Simulation summary

Q: What does r2SCAN+rVV10 give for a sheet of WSSe (Imm2) (2 layers)?
A: The ionization energy is 5.26 eV.